DFT results

1. PtZnGe (space group F-43m): r2SCAN net magnetic moment μ 0.00 μB per atom
2. Li3OCl (space group Pm-3m): r²SCAN+rVV10 net magnetic moment μ 0.00 μB per atom
3. KMg2Au3 (space group Cmcm): r2SCAN cell volume per atom 24.1 Å³/atom
4. CrIr5 (space group Cmmm): r2SCAN maximum local magnetic moment 2.27 Bohr magnetons, Js 0.15 T, abs(P(EF)) 28 %, energy gain of the FM state over the most stable alternative spin configuration 38 meV per magnetic atom
5. ZnBeSi2N4 (space group I-4): HSE06 HSE06 conduction-band complexity factor 1.1, effective mass m* of electrons along the axis of smallest mass from the HSE06 hybrid functional 0.36 m_0, largest principal electron effective mass (HSE06) 0.65 m_0, smallest HSE06 direct gap between the first and second conduction bands near the band edge 1.2 eV, assured electron Fermi-surface complexity factor Nv*K* at the HSE06 level 1.1, assured conduction-band density of states effective mass at the HSE06 level 0.44 m_0
6. ScVO4 (space group Cmcm): HSE06 HSE06 minimum same-k energy spacing from the lowest conduction band to the next near the conduction band minimum (up to 5 eV) 0.43 eV
7. Ba24Pt3ZrTi20O72 (space group P3m1): r2SCAN net magnetic moment μ 0.00 μB per atom
8. MgCdSeS (space group Pna21), (110) surface: r2SCAN γ_surf 0.45 J m⁻²
9. Ba2MgGe2O7 (space group P-421m), (201) surface: r2SCAN γ_surf 0.96 J m⁻²
10. Ba3Sb2S7 (space group C2/c): r²SCAN+rVV10 bulk elastic modulus 29 GPa
11. CdIn2GeN4 (space group I-42m), neutral missing N atom (v_N): r2SCAN total magnetic moment change ΔM upon vacancy formation 0.00 Bohr magnetons
12. Lu7HfW8O32 (space group C2): HSE06 ρ 10.03 g/cm³, E_compound − E_competing phases 118 meV atom⁻¹
13. La11In20SbO48 (space group F222): HSE06 ΔHf -2.23 eV/atom
14. La3Mg5 (space group Cmmm): r2SCAN bulk elastic modulus 34 GPa
15. Na2MgTe2 (space group Ibam): HSE06 calculated band gap Eg 2.90 eV
16. Ca2ZrO4 (space group Pbam), (111) face: band alignment in G0W0 (on r²SCAN's bands) IP (G0W0) 6.61 eV, G0W0 electron affinity of the most stable surface 0.38 eV
17. UOs2Si2 (space group I4/mmm): r2SCAN net magnetic moment μ 0.00 μB per atom
18. CuCdGaSe3 (space group Cm), (31-2) surface: r2SCAN γ_surf 0.43 J m⁻²
19. Pr2NBrCl2 (space group Ibam): r²SCAN+rVV10 ΔHf -2.33 eV/atom
20. SrNb4O6 (space group P4/mmm), interstitial P: r2SCAN difference in total cell magnetic moment (with minus without one interstitial P atom) 0.00 Bohr magnetons
21. Er2(CN2)NBr (space group Cmmm): r²SCAN+rVV10 (remark: 4f moments left out) net magnetic moment μ 0.00 μB per atom
22. CaMg8Zn3Te12 (space group P1): r²SCAN+rVV10 cell volume per atom 32.8 Å³/atom
23. orthorhombic ZnSnN2 (space group Pna2_1), elements: metals: r²SCANh minimum swap energy ΔE_swap over pairs of unlike atoms 1.20 eV
24. GaN, start: r²SCAN, carriers: holes: G0W0@r²SCAN, with spin-orbit coupling where it matters, averaged at 300 K, over all directions average hole effective mass (G0W0) 1.49 m_0 [experimental value: hole mass 0.8 m_e (wurtzite, approximate)]